Simulation summary

[r²SCAN+U] NiTi3Sb2P6O24 (R3): average Bader charge of Ni = 1.43 e, average Bader charge of Ti = 2.29 e, average Bader charge of Sb = 2.08 e, average Bader charge of P = 3.89 e, average Bader charge of O = -1.49 e
[r2SCAN] Zn4O9P2 (P21): average Bader charge of Zn = 1.41 e, average Bader charge of P = 3.88 e, average Bader charge of O = -1.49 e
[r2SCAN] La8Si5ON14 (P-1): average Bader charge of La = 1.96 e, average Bader charge of Si = 3.14 e, average Bader charge of O = -1.58 e, average Bader charge of N = -2.13 e
[r²SCAN+rVV10] C5H11Cl3GaN (P-1): average Bader charge of N = -1.16 e, average Bader charge of H = 0.07 e, average Bader charge of Ga = 1.66 e, average Bader charge of C = 0.12 e, average Bader charge of Cl = -0.61 e
[r2SCAN] LaAgIn6 (Cmmm): average Bader charge of La = 1.25 e, average Bader charge of Ag = -0.41 e, average Bader charge of In = -0.14 e
[r2SCAN] Ni-Rh-Ir compound NiRhIr4 (P4/mmm): average Bader charge of Ni = 0.28 e, average Bader charge of Rh = 0.08 e, average Bader charge of Ir = -0.09 e
[r²SCAN+rVV10] C2H6N3O4PS (Cc): average Bader charge of C = 0.79 e, average Bader charge of H = 0.53 e, average Bader charge of P = 3.87 e, average Bader charge of O = -1.51 e, average Bader charge of N = -0.99 e, average Bader charge of S = 0.40 e
[r2SCAN] YSc2N3 (yttrium scandium nitride) (P-3m1): average Bader charge of Y = 1.93 e, average Bader charge of Sc = 1.89 e, average Bader charge of N = -1.91 e
[r²SCAN+rVV10] HgIn2Bi (Fm-3m): average Bader charge of Hg = -0.34 e, average Bader charge of In = 0.31 e, average Bader charge of Bi = -0.29 e
[r²SCAN+rVV10] K3NbBr2Cl6 (C2/m): average Bader charge of K = 0.87 e, average Bader charge of Nb = 2.47 e, average Bader charge of Br = -0.82 e, average Bader charge of Cl = -0.57 e
[r2SCAN] Ti-Ni-Zn compound Ti2Ni3Zn (P-3m1): average Bader charge of Ti = 1.41 e, average Bader charge of Ni = -0.93 e, average Bader charge of Zn = -0.03 e
[r2SCAN] Ca3Pd2P4 (calcium palladium phosphide) (C2/m): average Bader charge of Ca = 1.44 e, average Bader charge of Pd = -0.63 e, average Bader charge of P = -0.76 e
[r²SCAN+rVV10] CsCuUS3 (cesium copper uranium sulfide) (Cmcm): average Bader charge of Cs = 0.82 e, average Bader charge of Cu = 0.46 e, average Bader charge of U = 2.07 e, average Bader charge of S = -1.11 e
[r²SCAN+rVV10] Sn2WO5 (tin tungsten oxide) (P21/c): average Bader charge of Sn = 1.48 e, average Bader charge of W = 3.06 e, average Bader charge of O = -1.20 e
[r2SCAN] LaY3Co8P8 (lanthanum yttrium cobalt phosphide) (P4/mmm): average Bader charge of La = 1.56 e, average Bader charge of Y = 1.73 e, average Bader charge of Co = 0.01 e, average Bader charge of P = -0.85 e
[r2SCAN] Co-Ir-Pt compound Co3IrPt4 (Pmma): average Bader charge of Co = 0.63 e, average Bader charge of Ir = -0.08 e, average Bader charge of Pt = -0.45 e
[r²SCAN+U] Ni2InO4 (Fd-3m): average Bader charge of Ni = 1.40 e, average Bader charge of In = 1.84 e, average Bader charge of O = -1.16 e
[r2SCAN] Rh3Zn2Ge (rhodium zinc germanide) (P-3m1): average Bader charge of Rh = -0.50 e, average Bader charge of Zn = 0.52 e, average Bader charge of Ge = 0.45 e
[r2SCAN] TiMoN2 (titanium molybdenum nitride) (P4/mmm): average Bader charge of Ti = 1.83 e, average Bader charge of Mo = 1.62 e, average Bader charge of N = -1.73 e
[r2SCAN] Ag7Te3S (Cm): average Bader charge of Ag = 0.23 e, average Bader charge of Te = -0.29 e, average Bader charge of S = -0.75 e
[r2SCAN] TaNb2Fe5B2 (tantalum niobium iron boride) (P4/mbm): average Bader charge of Ta = 0.89 e, average Bader charge of Nb = 1.25 e, average Bader charge of Fe = -0.38 e, average Bader charge of B = -0.75 e
[r2SCAN] Ni5AlSi2 (Pbam): average Bader charge of Ni = -0.50 e, average Bader charge of Al = 2.14 e, average Bader charge of Si = 0.19 e
[r²SCAN+rVV10] C15H9BrN2O (P-1): average Bader charge of C = 0.19 e, average Bader charge of H = 0.10 e, average Bader charge of O = -1.18 e, average Bader charge of N = -1.27 e, average Bader charge of Br = -0.07 e
[r2SCAN] YNi2Sn (Pmma): average Bader charge of Y = 1.63 e, average Bader charge of Ni = -0.55 e, average Bader charge of Sn = -0.54 e